Simulation summary

monoclinic HfZrN$_{2}$IBr in P2 was studied in r2SCAN, where its rigidity modulus equals 21 GPa and its Young's modulus (Y) equals 50 GPa.
Pb2Zr4N3 in R-3m was studied in r2SCANh, where its crystal density equals 8.55 g/cm³ and its signed distance to the hull of all other phases (positive above) equals 66 meV atom⁻¹.
orthorhombic MgGaCrO$_{4}$ in Imma was studied in r2SCAN, where its maximum local magnetic moment equals 2.43 μ_B, its magnetisation μ$_{0M}$ equals 0.00 T and its FM stabilisation energy against the most favourable competing order equals -16 meV per magnetic atom.
Within r2SCAN+U, karrooite (MgTi$_{2}$O$_{5}$) is found to have a crystal density of 3.64 g/cm³ and a signed distance to the hull of all other phases (positive above) of -1 meV atom⁻¹. Measurements on it find a density of 3.58 g/cm³.